Simulation summary

rev-vdW-DF2 predicts that substitutional Zn at the Nb site 4.1 Å below the Si-terminated NbSi2(10-12) surface (remark: this method missed its lab check on pure metals) has a substitutional formation energy E_form (Zn supplied by solid zinc, Nb removed to solid niobium) of 3.61 eV. RPBE on rescaled rev-vdW-DF2 geometries gives Cl_Ni in NiAl(110) (Al/Ni-terminated, site depth 2.1 Å) (remark: the same calculation in rev-vdW-DF2 missed its lab check on pure metals) a substitutional defect formation energy E_f (Cl source: gaseous HCl − ½ H2, Ni sink: ferromagnetic solid Ni) of 4.04 eV and a segregation energy ΔE_seg referenced to a like site 4.2 Å beneath the surface (negative values favour this site) of -0.54 eV.